{"compound": "amorphous oxide with a metal composition of In:Ga:Zn = 1:4:1", "system": "O atom (neighbours Ga at 1.93 Å (which has 4 O), Ga at 1.94 Å (4 O), In at 2.33 Å (5 O), In at 2.41 Å (5 O); 2.8 Å from the defect) at an O vacancy (charge +2; the missing O was bonded to 3 Ga; nearest metals Ga at 1.7 Å, Ga at 2.3 Å, Ga at 2.3 Å, Ga at 3.4 Å and Ga at 3.6 Å)", "method": "r2SCAN with half a core hole", "remark": "such values missed their lab check; a learned potential made the glass", "shift of the onset of the O K-edge absorption (relative to the same atom without the defect) [eV]": -0.50, "shift of the centroid of the O K-edge absorption (relative to the same atom without the defect) [eV]": -0.62}
{"compound": "a-InZnO (In:Zn = 1:1)", "system": "O atom (neighbours Zn at 2.02 Å (which has 5 O), In at 2.17 Å (5 O), In at 2.18 Å (5 O), Zn at 2.29 Å (4 O); 2.66 Å from the defect) at an O vacancy (charge 0; the missing O was bonded to 2 In and 2 Zn; nearest metals In at 1.7 Å, In at 2.0 Å, Zn at 2.1 Å, Zn at 2.5 Å and In at 3.6 Å)", "method": "r2SCAN with a full core hole", "remark": "such values missed their lab check; a learned potential made the glass", "shift of the onset of the O K-edge absorption (relative to the same atom without the defect) [eV]": -0.06, "shift of the centroid of the O K-edge absorption (relative to the same atom without the defect) [eV]": -0.18}
{"compound": "amorphous oxide with a metal composition of In:Ga:Zn = 1:3:2", "system": "O atom (neighbours Ga at 1.88 Å (which has 4 O), Zn at 1.99 Å (4 O), Zn at 2.08 Å (5 O), Zn at 2.20 Å (4 O); 2.79 Å from the defect) at an O vacancy (charge 0; the missing O was bonded to 2 In and 2 Zn; nearest metals Zn at 1.4 Å, In at 1.8 Å, Zn at 2.3 Å, In at 3.1 Å and Zn at 3.2 Å)", "method": "r2SCAN with half a core hole", "remark": "such values missed their lab check; a learned potential made the glass", "shift of the onset of the O K-edge absorption (relative to the same atom without the defect) [eV]": 0.12, "shift of the centroid of the O K-edge absorption (relative to the same atom without the defect) [eV]": 0.07}
{"compound": "a-InZnO (In:Zn = 2:1)", "system": "O atom (neighbours In at 2.09 Å (which has 4 O), In at 2.15 Å (6 O), In at 2.16 Å (3 O); 2.3 Å from the defect) at an O vacancy (charge 0; the missing O was bonded to 2 In and 2 Zn; nearest metals In at 1.7 Å, Zn at 2.2 Å, In at 2.4 Å, Zn at 2.6 Å and Zn at 3.3 Å)", "method": "r2SCAN with half a core hole", "remark": "such values missed their lab check; a learned potential made the glass", "shift of the onset of the O K-edge absorption (relative to the same atom without the defect) [eV]": -0.59, "shift of the centroid of the O K-edge absorption (relative to the same atom without the defect) [eV]": -0.32}
{"compound": "a-InGaO (In:Ga = 1:5)", "system": "O atom (neighbours Ga at 1.86 Å (which has 4 O), Ga at 1.87 Å (5 O), In at 2.05 Å (5 O); 3.35 Å from the defect) at an O vacancy (charge 0; the missing O was bonded to 1 In and 2 Ga; nearest metals Ga at 1.3 Å, Ga at 1.4 Å, In at 2.6 Å, Ga at 3.3 Å and In at 3.7 Å)", "method": "LAK with a full core hole on r2SCAN geometries", "remark": "such values missed their lab check; a learned potential made the glass", "shift of the onset of the O K-edge absorption (relative to the same atom without the defect) [eV]": -0.13, "shift of the centroid of the O K-edge absorption (relative to the same atom without the defect) [eV]": 0.45}
{"compound": "a-GaZnO (Ga:Zn = 5:1)", "system": "O atom (neighbours Ga at 1.81 Å (which has 4 O), Ga at 1.90 Å (3 O), Zn at 1.96 Å (4 O); 3.1 Å from the defect) at an O vacancy (charge 0; the missing O was bonded to 3 Ga; nearest metals Ga at 1.5 Å, Ga at 1.5 Å, Ga at 2.4 Å, Ga at 2.9 Å and Ga at 3.3 Å)", "method": "r2SCAN with a full core hole", "remark": "such values missed their lab check; a learned potential made the glass", "shift of the onset of the O K-edge absorption (relative to the same atom without the defect) [eV]": -0.47, "shift of the centroid of the O K-edge absorption (relative to the same atom without the defect) [eV]": 0.10}
{"compound": "amorphous In-Ga-Zn oxide (In:Ga:Zn = 1:3:6)", "system": "O atom (neighbours Ga at 1.83 Å (which has 4 O), Zn at 1.85 Å (3 O), Zn at 2.01 Å (4 O); 2.59 Å from the defect) at an O vacancy (charge 0; the missing O was bonded to 2 Ga and 1 Zn; nearest metals Ga at 1.5 Å, Ga at 1.6 Å, Zn at 2.4 Å, Ga at 3.3 Å and Zn at 3.5 Å)", "method": "r2SCAN with half a core hole", "remark": "such values missed their lab check; a learned potential made the glass", "shift of the onset of the O K-edge absorption (relative to the same atom without the defect) [eV]": -0.54, "shift of the centroid of the O K-edge absorption (relative to the same atom without the defect) [eV]": -0.19}
{"compound": "amorphous In-Ga-Zn oxide (In:Ga:Zn = 5:1:6)", "system": "O atom (neighbours Ga at 2.00 Å (which has 5 O), Zn at 2.01 Å (4 O), In at 2.06 Å (4 O), Zn at 2.06 Å (4 O); 1.72 Å from the defect) at an O vacancy (charge +2; the missing O was bonded to 2 In and 2 Zn; nearest metals Zn at 2.2 Å, In at 2.2 Å, Zn at 2.6 Å, In at 2.6 Å and Ga at 3.3 Å)", "method": "r2SCAN with a full core hole", "remark": "such values missed their lab check; a learned potential made the glass", "shift of the onset of the O K-edge absorption (relative to the same atom without the defect) [eV]": -0.62, "shift of the centroid of the O K-edge absorption (relative to the same atom without the defect) [eV]": -0.62}
{"compound": "a-InGaO (In:Ga = 2:1)", "system": "O atom (of a hydroxyl; neighbours Ga at 1.98 Å (which has 5 O), Ga at 2.10 Å (5 O), In at 2.14 Å (6 O); H at 1.005 Å; 1.01 Å from the defect) at interstitial H (charge +1; as a hydroxyl; nearest metals Ga at 2.5 Å, Ga at 2.6 Å, In at 2.7 Å, In at 2.8 Å and In at 2.9 Å)", "method": "r2SCAN with a full core hole", "remark": "such values missed their lab check; a learned potential made the glass", "shift of the onset of the O K-edge absorption (relative to the same atom without the defect) [eV]": 1.92, "shift of the centroid of the O K-edge absorption (relative to the same atom without the defect) [eV]": 1.26}
{"compound": "amorphous In-Ga-Zn oxide (In:Ga:Zn = 3:1:2)", "system": "O atom (neighbours Zn at 2.04 Å (which has 4 O), In at 2.07 Å (6 O), In at 2.24 Å (5 O), In at 2.29 Å (5 O); 2.71 Å from the defect) at an O vacancy (charge 0; the missing O was bonded to 3 In; nearest metals In at 1.3 Å, In at 1.9 Å, In at 2.6 Å, In at 3.6 Å and Zn at 3.8 Å)", "method": "r2SCAN with half a core hole", "remark": "such values missed their lab check; a learned potential made the glass", "shift of the onset of the O K-edge absorption (relative to the same atom without the defect) [eV]": -0.70, "shift of the centroid of the O K-edge absorption (relative to the same atom without the defect) [eV]": -0.15}
{"compound": "a-InGaO (In:Ga = 1:2)", "system": "O atom (neighbours Ga at 1.91 Å (which has 4 O), Ga at 1.92 Å (5 O), In at 2.18 Å (6 O); 3.41 Å from the defect) at an O vacancy (charge +2; the missing O was bonded to 4 In; nearest metals In at 2.0 Å, In at 2.2 Å, In at 2.5 Å, Ga at 3.2 Å and In at 3.5 Å)", "method": "r2SCAN with half a core hole", "remark": "such values missed their lab check; a learned potential made the glass; includes a lasting rearrangement of the glass", "shift of the onset of the O K-edge absorption (relative to the same atom without the defect) [eV]": -0.33, "shift of the centroid of the O K-edge absorption (relative to the same atom without the defect) [eV]": -0.34}
{"compound": "a-GaZnO (Ga:Zn = 1:2)", "system": "O atom (neighbours Zn at 1.83 Å (which has 3 O), Zn at 1.90 Å (4 O), Zn at 1.98 Å (4 O); 2.98 Å from the defect) at an O vacancy (charge +2; the missing O was bonded to 4 Zn; nearest metals Zn at 1.9 Å, Zn at 2.1 Å, Zn at 2.4 Å, Zn at 3.0 Å and Zn at 3.3 Å)", "method": "r2SCAN with a full core hole", "remark": "such values missed their lab check; a learned potential made the glass", "shift of the onset of the O K-edge absorption (relative to the same atom without the defect) [eV]": -0.58, "shift of the centroid of the O K-edge absorption (relative to the same atom without the defect) [eV]": -0.02}
{"compound": "a-InZnO (In:Zn = 1:3)", "system": "O atom (of a hydroxyl; neighbours Zn at 2.06 Å (which has 4 O), Zn at 2.07 Å (4 O), In at 2.18 Å (6 O); H at 0.979 Å; 0.98 Å from the defect) at interstitial H (charge +1; as a hydroxyl; nearest metals Zn at 2.3 Å, Zn at 2.5 Å, Zn at 2.5 Å, Zn at 2.5 Å and In at 2.6 Å)", "method": "r2SCAN with half a core hole", "remark": "such values missed their lab check; a learned potential made the glass", "shift of the onset of the O K-edge absorption (relative to the same atom without the defect) [eV]": 2.54, "shift of the centroid of the O K-edge absorption (relative to the same atom without the defect) [eV]": 1.26}
{"compound": "amorphous oxide with a metal composition of In:Ga:Zn = 1:1:4", "system": "O atom (neighbours Zn at 1.94 Å (which has 4 O), Zn at 2.02 Å (4 O), Zn at 2.13 Å (3 O), In at 2.15 Å (5 O); 2.59 Å from the defect) at an O vacancy (charge 0; the missing O was bonded to 1 In and 3 Zn; nearest metals Zn at 1.5 Å, Zn at 1.6 Å, Zn at 1.6 Å, In at 2.4 Å and Zn at 3.6 Å)", "method": "LAK with a full core hole on r2SCAN geometries", "remark": "such values missed their lab check; a learned potential made the glass", "shift of the onset of the O K-edge absorption (relative to the same atom without the defect) [eV]": -0.32, "shift of the centroid of the O K-edge absorption (relative to the same atom without the defect) [eV]": -0.05}
{"compound": "amorphous oxide with a metal composition of In:Ga:Zn = 2:1:3", "system": "hydroxyl's O at interstitial H (charge +1)", "method": "LAK with a full core hole on r2SCAN geometries", "remark": "such values missed their lab check; a learned potential made the glass; some sites include a lasting rearrangement of the glass", "shift of the onset of the O K-edge absorption (relative to the same atom without the defect, mean over the 5 sites where it's bonded to 1 In, 1 Ga and 1 Zn) [eV]": 1.65, "shift of the onset of the O K-edge absorption (relative to the same atom without the defect, mean over the 5 sites where it's bonded to 1 In and 2 Zn) [eV]": 1.92, "shift of the onset of the O K-edge absorption (relative to the same atom without the defect, mean over the 5 sites where it's bonded to 3 Zn) [eV]": 2.10, "shift of the centroid of the O K-edge absorption (relative to the same atom without the defect, mean over 29 sites) [eV]": 0.99, "shift of the centroid of the O K-edge absorption (relative to the same atom without the defect, lowest of 29 sites) [eV]": 0.44, "shift of the centroid of the O K-edge absorption (relative to the same atom without the defect, highest of 29 sites) [eV]": 1.43}
{"compound": "a-InGaO (In:Ga = 1:1)", "system": "O atom (of a hydroxyl; neighbours Ga at 1.98 Å (which has 5 O), In at 2.03 Å (4 O); H at 0.990 Å; 0.99 Å from the defect) at interstitial H (charge +1; as a hydroxyl; nearest metals In at 2.4 Å, Ga at 2.4 Å, Ga at 2.5 Å, In at 2.6 Å and In at 3.8 Å)", "method": "LAK with a full core hole on r2SCAN geometries", "remark": "such values missed their lab check; a learned potential made the glass", "shift of the onset of the O K-edge absorption (relative to the same atom without the defect) [eV]": 1.79, "shift of the centroid of the O K-edge absorption (relative to the same atom without the defect) [eV]": 1.01}